DFT results

compound & system & method & remark & trace of the relaxation volume tensor for q = +1, E$_F$ at the VBM [Å^3] & V$_{rel}$ (q = +1, E$_F$ = CBM) [Å^3] & dE_f/dε_∥ ((001) biaxial strain, tension positive, charge state +1, E$_F$ = E$_{VBM}$) [meV/%] & strain coefficient of the formation energy for uniaxial stress along [100], tension positive, charge state q = +1, E$_F$ = VBM [meV/%] \\
\hline
4H-SiC & substitutional P on the C site, lowest-energy structure taken separately for each charge & r2SCAN & not checked against measurements & 11.8 & 12.2 & -338 & -135 \\